First-principles data

Q: What does r2SCAN+rVV10//rev-vdW-DF2 give for the surface reaction RuO₂_ads → RuO_ads + O_ads on Ru(0001) with 5.9 × 10¹⁴ cm⁻² of preadsorbed N (supercell area of 1.02 nm²) (remark: the same calculation in rev-vdW-DF2 missed its lab check on clean surfaces' barriers; any barrier to entering the layer is left out)?
A: The energy of the transition state relative to the gas-phase reactant is -3.88 eV.

Task: estimate the optB88-vdW//rev-vdW-DF2 result for the reaction MoOBr4* → MoBr4* + O* on Mo(111) (remark: the same calculation in rev-vdW-DF2 missed its lab check; only an estimate, as no saddle converged; a reactant or product has no intact minimum).
Answer: energy of the transition state relative to the gas-phase reactant -7.02 eV